DFT results

Calculations on a substitutional Mo impurity at the Hf site in o-hafnium oxide [No. 29] with hybrid DFT (HSE06) yield a d$_{NN}$(Mo–O) at q = -4 of 2.10 Å and a displacement of Mo from the lattice site in charge state -4 of 0.71 Å.
With DFT (r2SCAN), we obtain for an interstitial Mo atom in α-alumina a d$_{NN}$(Mo–O) at q = +6 of 1.76 Å, a d$_{NN}$(Mo–O) at q = +2 of 2.08 Å, a d$_{NN}$(Mo–O) at q = +1 of 2.13 Å, a d$_{NN}$(Mo–O) at q = 0 of 2.18 Å and a d$_{NN}$(Mo–O) at q = -4 of 2.17 Å.
Calculations on a substitutional Mo impurity at the Li site in LiNbO3-type lithium tantalate with DD-RSH-CAM yield a d$_{NN}$(Mo–O) at q = +2 of 2.10 Å, a displacement of Mo from the lattice site in charge state +2 of 0.20 Å, a d$_{NN}$(Mo–O) at q = +1 of 2.11 Å, a displacement of Mo from the lattice site in charge state +1 of 0.39 Å, a d$_{NN}$(Mo–O) at q = -1 of 2.15 Å and a displacement of Mo from the lattice site in charge state -1 of 0.49 Å.
With hybrid DFT (HSE06), we obtain for Mo on Ge's site in rutile GeO2 [P42/mnm] a d$_{NN}$(Mo–O) at q = -1 of 2.03 Å and a displacement of Mo from the lattice site in charge state -1 of 0.00 Å.
With hybrid DFT (HSE06), we obtain for a substitutional Mo impurity at the Sc site in C-type scandium oxide (Wyckoff 8a site, 6-fold coordinated by O, mean neighbour distance 2.12 Å) a d$_{NN}$(Mo–O) at q = +3 of 1.91 Å, a displacement of Mo from the lattice site in charge state +3 of 0.00 Å, a d$_{NN}$(Mo–O) at q = +2 of 1.97 Å, a displacement of Mo from the lattice site in charge state +2 of 0.00 Å, a d$_{NN}$(Mo–O) at q = +1 of 2.02 Å and a displacement of Mo from the lattice site in charge state +1 of 0.00 Å.
With DFT (r2SCAN), we obtain for interstitial Mo in alpha-TeO2 [P41212] (remark: this charge state isn't settled) a d$_{NN}$(Mo–O) at q = +6 of 1.70 Å, a d$_{NN}$(Mo–O) at q = +5 of 1.75 Å, a d$_{NN}$(Mo–O) at q = +4 of 1.74 Å, a d$_{NN}$(Mo–O) at q = +3 of 1.79 Å, a d$_{NN}$(Mo–O) at q = +2 of 1.76 Å and a d$_{NN}$(Mo–O) at q = 0 of 1.89 Å.
With DFT (r2SCAN), we obtain for interstitial Mo in HfSiO4 [I41/amd] a d$_{NN}$(Mo–O) at q = +6 of 1.74 Å, a d$_{NN}$(Mo–O) at q = +5 of 1.74 Å, a d$_{NN}$(Mo–O) at q = +3 of 2.02 Å, a d$_{NN}$(Mo–O) at q = +2 of 2.09 Å, a d$_{NN}$(Mo–O) at q = +1 of 2.16 Å and a d$_{NN}$(Mo–O) at q = 0 of 2.18 Å.
Calculations on an interstitial Mo atom in ceria (CeO$_{2}$) [No. 225] with DD-RSH-CAM (remark: this charge state isn't settled) yield a d$_{NN}$(Mo–O) at q = +6 of 1.78 Å, a d$_{NN}$(Mo–O) at q = +4 of 2.11 Å, a d$_{NN}$(Mo–O) at q = +3 of 2.18 Å and a d$_{NN}$(Mo–O) at q = +2 of 2.21 Å.
With hybrid DFT (HSE06), we obtain for Mo on Dy's site in Dy2O3 [Ia-3] (on the 8a site with 6 O neighbours at a mean 2.28 Å) a d$_{NN}$(Mo–O) at q = +3 of 1.93 Å, a displacement of Mo from the lattice site in charge state +3 of 0.00 Å, a d$_{NN}$(Mo–O) at q = +2 of 1.99 Å, a displacement of Mo from the lattice site in charge state +2 of 0.00 Å, a d$_{NN}$(Mo–O) at q = +1 of 2.04 Å and a displacement of Mo from the lattice site in charge state +1 of 0.00 Å.
Calculations on a substitutional Mo impurity at the In site in c-indium oxide (at the 24d position, 6 × O at ⟨d⟩ = 2.19 Å) with hybrid DFT (HSE06) yield a d$_{NN}$(Mo–O) at q = +3 of 1.83 Å, a displacement of Mo from the lattice site in charge state +3 of 0.07 Å, a d$_{NN}$(Mo–O) at q = +2 of 1.88 Å, a displacement of Mo from the lattice site in charge state +2 of 0.05 Å, a d$_{NN}$(Mo–O) at q = +1 of 2.00 Å and a displacement of Mo from the lattice site in charge state +1 of 0.04 Å.
Calculations on interstitial Mo in ZrO2 [Pca21] with hybrid DFT (HSE06) (remark: this charge state isn't settled) yield a d$_{NN}$(Mo–O) at q = 0 of 2.09 Å.
With hybrid DFT (HSE06), we obtain for a substitutional Mo impurity at the Ti site in tetragonal barium titanate [No. 99] (remark: the perfect host is probably unstable at 0 K) a d$_{NN}$(Mo–O) at q = +2 of 1.80 Å, a displacement of Mo from the lattice site in charge state +2 of 0.05 Å, a d$_{NN}$(Mo–O) at q = +1 of 1.86 Å, a displacement of Mo from the lattice site in charge state +1 of 0.08 Å, a d$_{NN}$(Mo–O) at q = -1 of 2.08 Å and a displacement of Mo from the lattice site in charge state -1 of 0.12 Å.
With hybrid DFT (HSE06), we obtain for Mo on Ti's site in cubic SrTiO3 [Pm-3m] a d$_{NN}$(Mo–O) at q = -1 of 2.02 Å and a displacement of Mo from the lattice site in charge state -1 of 0.00 Å.
Calculations on interstitial Mo in cubic Y2O3 [Ia-3] with hybrid DFT (HSE06) yield a d$_{NN}$(Mo–O) at q = +6 of 1.90 Å, a d$_{NN}$(Mo–O) at q = +5 of 1.87 Å, a d$_{NN}$(Mo–O) at q = +4 of 2.00 Å, a d$_{NN}$(Mo–O) at q = +3 of 2.12 Å, a d$_{NN}$(Mo–O) at q = +2 of 2.17 Å and a d$_{NN}$(Mo–O) at q = +1 of 2.25 Å.
With DD-RSH-CAM, we obtain for interstitial Mo in hexagonal La2O3 [P-3m1] a d$_{NN}$(Mo–O) at q = +6 of 1.88 Å, a d$_{NN}$(Mo–O) at q = +5 of 1.88 Å, a d$_{NN}$(Mo–O) at q = +4 of 2.05 Å, a d$_{NN}$(Mo–O) at q = +3 of 2.13 Å, a d$_{NN}$(Mo–O) at q = +1 of 2.26 Å and a d$_{NN}$(Mo–O) at q = 0 of 2.29 Å.
With hybrid DFT (HSE06), we obtain for an interstitial Mo atom in rhombohedral yttrium oxyfluoride [No. 166] (remark: this charge state isn't settled) a d$_{NN}$(Mo–O) at q = +6 of 1.91 Å, a d$_{NN}$(Mo–O) at q = +5 of 1.88 Å, a d$_{NN}$(Mo–O) at q = +4 of 2.05 Å, a d$_{NN}$(Mo–O) at q = +3 of 2.18 Å, a d$_{NN}$(Mo–O) at q = +2 of 2.23 Å and a d$_{NN}$(Mo–O) at q = +1 of 2.24 Å.
With DD-RSH-CAM, we obtain for a substitutional Mo impurity at the Mg site in magnesium aluminate spinel a d$_{NN}$(Mo–O) at q = +1 of 1.99 Å, a displacement of Mo from the lattice site in charge state +1 of 0.01 Å, a d$_{NN}$(Mo–O) at q = 0 of 2.04 Å, a displacement of Mo from the lattice site in charge state 0 of 0.19 Å, a d$_{NN}$(Mo–O) at q = -1 of 2.09 Å and a displacement of Mo from the lattice site in charge state -1 of 0.17 Å.